First-principles data

r²SCAN predicts that BaCaGa2Si2 (space group P63/mmc) has an electrons per atom (filled shells, Si 3p) of 3.3 and a band centre from the Fermi level (filled shells, Si 3p) of -3.11 eV.

r²SCAN predicts that Ba3CuPtO6 (space group C2/c) has an electron density of states mass of 11 m_e, an effective density of conduction states at 300 K of 9.5e+20 per cm³, a distance to the next conduction band of its spin of 1.27 eV, a hole mass of 4.1 m_e, a hole density of states mass of 8.6 m_e and an effective density of valence states at 300 K of 6.4e+20 per cm³.

r²SCAN predicts that LaYCuGa (space group F-43m) has a volume of 24.1 Å³ per atom.

r²SCAN gives LaYAu2Ge2 (space group P3m1) a permittivity at 633 nm (ε1) of -4.0 and a permittivity at 633 nm (ε2) of 30.